compound; symmetry; case; functional; energy of formation [eV]
IrInO4; P21/c; neutral Li interstitial, 24-atom cell, from the pure elements; DFT (r2SCAN); -2.48
Co2NiCu5; Pmm2; neutral Cu-on-Co antisite (site 2 of 2), 32-atom cell, from the pure elements; DFT (r2SCAN); 0.05